Computed values

With r2SCAN-D4//PBE0-D3(BJ), we obtain for the gas-phase reaction ZrCl3(NHEt) → ZrHCl3 + HN=CHMe (remark: not checked against measurements) a reaction enthalpy at 298 K of 228.2 kJ/mol.

Calculations on the gas-phase protolysis BCl3 + HCOOH → BCl2OCHO + HCl with CCSD(T)//ωB97X-D3(BJ) yield a reaction enthalpy at 298 K of -17.3 kJ/mol.

With r2SCAN+rVV10//PBE0-D3(BJ), we obtain for the gas-phase reaction Al(C2H5)2(CH3O) → AlH(C2H5)(CH3O) + C2H4 (remark: the same calculation in ωB97M-V missed its lab check) a reaction enthalpy at 298 K of 127.9 kJ/mol.

With PBE0-D3(BJ)//ωB97X-D3(BJ), we obtain for the exchange reaction CuCl(g) + AlI3(g) → CuI(g) + AlClI2(g) (remark: not checked against measurements) a reaction enthalpy at 298 K of -51.4 kJ/mol.

Calculations on the exchange reaction WOF4(g) + BH3(g) → WH(O)F3(g) + BH2F(g) with ωB97M-V//ωB97X-D3(BJ) (remark: not checked against measurements) yield a reaction enthalpy at 298 K of -18.7 kJ/mol, a Gibbs energy of reaction at 100 °C and 1 bar of -29.8 kJ/mol, a Gibbs energy of reaction at 200 °C and 1 bar of -32.6 kJ/mol, a Gibbs energy of reaction at 300 °C and 1 bar of -35.4 kJ/mol and a Gibbs energy of reaction at 400 °C and 1 bar of -38.1 kJ/mol.

Calculations on the gas-phase reaction Cu(NEtMe) → Cu(NHMe) + C2H4 with ωB97M-V//PBE0-D3(BJ) (remark: not checked against measurements) yield a reaction enthalpy at 298 K of 80.0 kJ/mol, a Gibbs energy of reaction at 298 K and 1 bar of 32 kJ/mol, a Gibbs energy of reaction at 500 K and 1 bar of -1 kJ/mol and a Gibbs energy of reaction at 700 K and 1 bar of -34 kJ/mol.

With PBE0-D3(BJ)//ωB97X-D3(BJ), we obtain for the exchange reaction MoO2Cl2(g) + AlI3(g) → MoO2ClI(g) + AlClI2(g) (remark: not checked against measurements) a reaction enthalpy at 298 K of -8.8 kJ/mol.

Calculations on the gas-phase reaction WF6 + H2O → WF5(OH) + HF with r2SCAN-D4//PBE0-D3(BJ) (remark: not checked against measurements) yield a reaction enthalpy at 298 K of 21.3 kJ/mol.

Calculations on the gas-phase reaction cyclo[C(CHCH2)CHCHCHCHCH] → cyclo[C(CCH)CHCHCHCHCH] + H2 with RPBE//PBE0-D3(BJ) (remark: not checked against measurements) yield a reaction enthalpy at 298 K of 158.7 kJ/mol.

With ωB97M-V//PBE0-D3(BJ), we obtain for the gas-phase reaction Nb(NMe2)5 + HF → NbF(NMe2)4 + HNMe2 (remark: not checked against measurements) a reaction enthalpy at 298 K of -111.1 kJ/mol, a Gibbs energy of reaction at 298 K and 1 bar of -127 kJ/mol, a Gibbs energy of reaction at 500 K and 1 bar of -135 kJ/mol and a Gibbs energy of reaction at 700 K and 1 bar of -143 kJ/mol.

Calculations on the gas-phase reaction GaH2(NiPr2) → GaH3 + iPrN=CMe2 with r2SCAN-D4//PBE0-D3(BJ) (remark: not checked against measurements) yield a reaction enthalpy at 298 K of 117.5 kJ/mol.

Calculations on the gas-phase silylation Ni(tmeda)Cl2 + Si2H6 → Ni(tmeda)(SiH3)Cl + SiH3Cl (tmeda: tetramethylethylenediamine) with ωB97M-V//ωB97X-D3(BJ) (remark: not checked against measurements) yield a reaction enthalpy at 298 K of 45.4 kJ/mol, a Gibbs energy of reaction at 100 °C and 1 bar of 52.8 kJ/mol, a Gibbs energy of reaction at 200 °C and 1 bar of 54.9 kJ/mol, a Gibbs energy of reaction at 300 °C and 1 bar of 57.1 kJ/mol and a Gibbs energy of reaction at 400 °C and 1 bar of 59.3 kJ/mol.

Calculations on the gas-phase reaction Al(CH3CH(CH2)CH3)2(N(CH3)2) → Al(CH3CH(CH2)CH2)(CH3CH(CH2)CH3) + HN(CH3)2 with rev-vdW-DF2//PBE0-D3(BJ) (remark: not checked against measurements) yield a reaction enthalpy at 298 K of 183.9 kJ/mol.

With ωB97M-V//PBE0-D3(BJ), we obtain for the gas-phase reaction Ge2H6 + NH3 → GeH3(NH2) + GeH4 (remark: not checked against measurements) a reaction enthalpy at 298 K of 32.4 kJ/mol, a Gibbs energy of reaction at 298 K and 1 bar of 32 kJ/mol, a Gibbs energy of reaction at 500 K and 1 bar of 32 kJ/mol and a Gibbs energy of reaction at 700 K and 1 bar of 32 kJ/mol.

Calculations on the gas-phase reaction MoI4 + NH3 → MoI3(NH2) + HI with ωB97M(2)//PBE0-D3(BJ) (remark: not checked against measurements) yield a reaction enthalpy at 298 K of 69.4 kJ/mol.

Calculations on the gas-phase reaction Ti(N(CH3)2)2Cl2 → Ti(N(CH3)2)Cl2 + N(CH3)2 with r2SCAN-D4//PBE0-D3(BJ) (remark: not checked against measurements) yield a reaction enthalpy at 298 K of 311.7 kJ/mol.

With r2SCAN-D4//PBE0-D3(BJ), we obtain for the gas-phase reaction Si(CH3)3(OCH(CH2N(CH3)2)(CH3)) → CH3N(CH3)CH2C(CH3)O + SiH(CH3)3 (remark: not checked against measurements) a reaction enthalpy at 298 K of 158.6 kJ/mol.

With optB88-vdW//PBE0-D3(BJ), we obtain for the gas-phase reaction AlH2(dmap) → AlH(CH3N(CH3)CH2CH(CH2)O) + H2 (dmap: 1-dimethylamino-2-propoxide) (remark: not checked against measurements) a reaction enthalpy at 298 K of 122.2 kJ/mol.

Calculations on the gas-phase reaction SnH3(NEt2) → SnH4 + EtN=CHMe with ωB97M-V//PBE0-D3(BJ) (remark: not checked against measurements) yield a reaction enthalpy at 298 K of 57.2 kJ/mol, a Gibbs energy of reaction at 298 K and 1 bar of 13 kJ/mol, a Gibbs energy of reaction at 500 K and 1 bar of -19 kJ/mol and a Gibbs energy of reaction at 700 K and 1 bar of -50 kJ/mol.

Calculations on the exchange reaction CuCl(g) + AlH3(g) → CuH(g) + AlH2Cl(g) with ωB97M-V//ωB97X-D3(BJ) (remark: not checked against measurements) yield a reaction enthalpy at 298 K of -42.8 kJ/mol, a Gibbs energy of reaction at 100 °C and 1 bar of -44.5 kJ/mol, a Gibbs energy of reaction at 200 °C and 1 bar of -45.1 kJ/mol, a Gibbs energy of reaction at 300 °C and 1 bar of -45.6 kJ/mol and a Gibbs energy of reaction at 400 °C and 1 bar of -46.2 kJ/mol.

With PBE0-D3(BJ)//ωB97X-D3(BJ), we obtain for the gas-phase reaction Al(CH3)3 + cyclo[NHSiH2NHSiH2] → Al(NHSiH2NHSiH2CH3)(CH3)2 (second reactant: a molecular model of a silazane ring of two Si; surface modeled: silicon nitride) (remark: not checked against measurements; the new group bends back onto the metal, which a surface may not allow; a structure keeps a stray imaginary mode) a reaction enthalpy at 298 K of -168.5 kJ/mol.

With CCSD(T)//PBE0-D3(BJ), we obtain for the gas-phase reaction Zr(OMe)3(OEt) → ZrH(OMe)3 + MeCHO (remark: not checked against measurements) a reaction enthalpy at 298 K of 230.1 kJ/mol.

With ωB97M-V//ωB97X-D3(BJ), we obtain for the gas-phase silylation ScBr3 + Si2H6 → Sc(SiH3)Br2 + SiH3Br (remark: not checked against measurements) a reaction enthalpy at 298 K of 131.5 kJ/mol, a Gibbs energy of reaction at 100 °C and 1 bar of 123.0 kJ/mol, a Gibbs energy of reaction at 200 °C and 1 bar of 121.0 kJ/mol, a Gibbs energy of reaction at 300 °C and 1 bar of 119.1 kJ/mol and a Gibbs energy of reaction at 400 °C and 1 bar of 117.3 kJ/mol.

With ωB97M(2)//PBE0-D3(BJ), we obtain for the gas-phase reaction Zr(NiPr2)(OMe)3 → ZrH(OMe)3 + iPrN=CMe2 (remark: not checked against measurements) a reaction enthalpy at 298 K of 167.5 kJ/mol.

Calculations on the gas-phase reaction MoO2Br2 + cyclo[OSiH2OSiH2] → MoO2(OSiH2OSiH2Br)Br (second reactant: a molecular model of a siloxane ring of two Si; surface modeled: silica) with PBE0-D3(BJ)//ωB97X-D3(BJ) (remark: not checked against measurements) yield a reaction enthalpy at 298 K of -115.3 kJ/mol.

With ωB97M-V//ωB97X-D3(BJ), we obtain for the exchange reaction AlH(CH3)2(g) + AlI3(g) → Al(CH3)2I(g) + AlHI2(g) (remark: not checked against measurements) a reaction enthalpy at 298 K of -22.4 kJ/mol, a Gibbs energy of reaction at 100 °C and 1 bar of -26.6 kJ/mol, a Gibbs energy of reaction at 200 °C and 1 bar of -28.1 kJ/mol, a Gibbs energy of reaction at 300 °C and 1 bar of -29.7 kJ/mol and a Gibbs energy of reaction at 400 °C and 1 bar of -31.3 kJ/mol.

Calculations on the gas-phase reaction ZnCl2 → ZnCl + Cl with r2SCAN+rVV10//PBE0-D3(BJ) yield a reaction enthalpy at 298 K of 426.7 kJ/mol.

With r2SCAN-D4//PBE0-D3(BJ), we obtain for the gas-phase reaction SbH2(NiPr2) → SbH3 + iPrN=CMe2 (remark: not checked against measurements) a reaction enthalpy at 298 K of 36.0 kJ/mol.

Calculations on the vapor-phase conversion of RhCl(PF3) into RhH(SiHCl2)Cl(PF3) via SiH2Cl2 oxidative addition with PW6B95-D3(BJ)//ωB97X-D3(BJ) (remark: the same calculation in ωB97M-V missed its lab check on transition metals' reaction enthalpies) yield a reaction enthalpy at 298 K of -185.7 kJ/mol.

Calculations on the gas-phase reaction ZnBr2 + H2S → ZnBr(SH) + HBr with PBE0-D3(BJ) (remark: not checked against measurements) yield a reaction enthalpy at 298 K of 45.0 kJ/mol and a reaction entropy at 298 K and 1 bar of 12 J/(mol K).

With CCSD(T)//PBE0-D3(BJ), we obtain for the gas-phase reaction CH3C(O)CHO → OCHCO + CH3 (remark: not checked against measurements) a reaction enthalpy at 298 K of 350.6 kJ/mol.

With r2SCAN-D4//ωB97X-D3(BJ), we obtain for gas-phase silyl group transfer between Co(CH2CHCH2)(CO)3 and Si2H6 producing Co(SiH3)(CO)3 and SiH3CH2CHCH2 (remark: not checked against measurements) a reaction enthalpy at 298 K of 58.8 kJ/mol.